## bond scission of adsorbed CoF2 that gives CoF* and F* on cobalt (0001)
RPBE//rev-vdW-DF2 results
remark: this method puts whole depositions too far uphill
surface reaction energy ΔE, each adsorbate in its own cell: -0.19 eV

## In-Ga-Zn oxide (amorphous, 3:1:1 metal atomic ratio), In atom (bonded to 5 O; 3.76 Å from the defect) at interstitial H (charge -1; as a hydroxyl; nearest metals In at 2.7 Å, In at 2.7 Å, In at 2.9 Å, In at 3.0 Å and Ga at 3.0 Å)
DFT-r2SCAN results
remark: not checked against measurements; a learned potential made the glass; metals trap two of the electrons, and in HSE06 such forms are almost never as stable as charge +1; without the cell's charged background, about 0.2 eV higher per unit of positive charge; with the core hole its sign may differ
In 1s binding energy shift in the initial-state approximation, relative to the In mean in the pristine film: 0.08 eV
In 1s binding energy shift in the initial-state approximation, relative to the same atom without the defect: 0.11 eV

## W (space group Im-3m), Sc on W's site
DFT-r2SCAN results
remark: the same calculation in PBEsol missed its lab check
elastic dipole P, with P_ij = P δ_ij (positive for expansion of the host): 4.8 eV

## (0001) face of ruthenium with 25% of its hcp hollows filled by oxygen in a 2×2 superstructure, surface Ru atom (bonded to H, O and 9 Ru; 1.1 Å below the adsorbate-free surface's top heavy atom; one of 4 alike) beside the adsorbed product of the step H2 → H* + H* (H2 dissociates at a bond to H), adsorbed at an areal density of 0.99/nm²
PBEsol ΔSCF on r²SCAN+rVV10 geometries results
remark: the product may have lower forms
BE(Ru 3d5/2) relative to the Fermi edge with single-line experimental calibration: 280.06 eV
Ru 3d5/2 core-level shift with respect to the substrate line: 0.07 eV

## gas-phase Pt(CH2CHCH2)2 + SiH4 silylation product complex before separation into Pt(CH2CHCH2)(SiH3) and CH3CHCH2, S = 0
PW6B95-D3(BJ)//ωB97X-D3(BJ) results
remark: not checked against measurements
enthalpy relative to the separated reactants at 298 K: -105.8 kJ/mol

## bond scission of adsorbed NH2N that gives NHN* and H* on rhodium (211)
harmonic transition-state theory on optB88-vdW//rev-vdW-DF2 results
remark: the same calculation in rev-vdW-DF2 missed its lab check on barriers
log10(k_f/s⁻¹) at 200 °C: 8.1
log10(k_f/s⁻¹) at 300 °C: 8.8
log10(k_f/s⁻¹) at 400 °C: 9.4
common logarithm of the rate constant of the back reaction in s⁻¹ per site, at 300 °C and unit coverages: 4.6

## the gas-phase dissociation AlH3(SMe2) → AlH2(SMe2) + H
CCSD(T)//ωB97X-D3(BJ) results
remark: not checked against measurements
bond strength (BDE, 0 K): 3.66 eV

## gaseous Mo(allyl)3⁺, singlet, cation of: tris(allyl)molybdenum
ωB97M-V//ωB97X-D3(BJ) results
remark: a ground state's spin is unsure
E(triplet) − E(singlet): 0.00 eV

## an isolated pair of neutral H and Pb atoms, lowest electronic state found, positive if the Pb end is positive
scalar-relativistic r²SCAN results
dipole moment at R = 1.3 Å: -0.83 D
dipole moment at R = 1.4 Å: -0.51 D
dipole moment at R = 1.5 Å: -0.17 D

## non-crystalline Si3N4 with 4.3 surface NH2 and 4.3 surface NH per square nanometer, tricarbonyl(2,3-dimethylbutadiene)ruthenium adsorbed, supercell area 1.16 nm², p_gas = 10 Pa
transition-state theory on ωB97M-V//r²SCAN+rVV10 results
remark: not checked against measurements; one patch of a glass that a learned potential made; the slab has a lower form
lg θ_eq for molecular adsorption at 250 °C, with no reactions considered: -6.7

## Si(100)-(2×1) with two H atoms per dimer, one at each end, Cl atom (in Cl3Ge; bonded to Ge; one of 3 alike) of reacted GeCl4 (split into Cl3Ge (on Si) and Cl (on Si)), adsorbed at an areal density of 0.85/nm²
r²SCAN+rVV10 results
remark: other products may be lower
Cl–Ge bond length: 2.15 Å
Δz above the uppermost heavy atom of the adsorbate-free surface: 3.2 Å

## the reaction WCl5(g) + 9 SiH3Cl(g) → WSi2(s) + 7 SiCl2(g) + 27/2 H2(g)
optB88-vdW//rev-vdW-DF2 results
remark: this method missed its lab check, putting depositions too far uphill
electronic energy change of the reaction, ΔE: 5.46 eV
reaction free energy at 200 °C with each gas at 1 bar: -1.39 eV
reaction free energy at 300 °C with each gas at 1 bar: -2.65 eV
reaction free energy at 400 °C with each gas at 1 bar: -3.93 eV